Computed values

PBEsol gives the AlY₂(001) surface (space group Pnma) (4.7 Å thick film) a mean NN distance of 2.980 Å, a film thickness (nucleus to nucleus) of 3.457 Å and a minimum nearest-neighbour distance of 2.884 Å. HSE06 predicts that a zinc substitutional on gallium (ZnGa) in Ga₃Pu (space group P6₃/mmc) (1 of 18 replaced) (remark: not the ground state; doubtful: it includes the strain energy of another functional's geometry) has a ΔE_sub of 0.12 eV.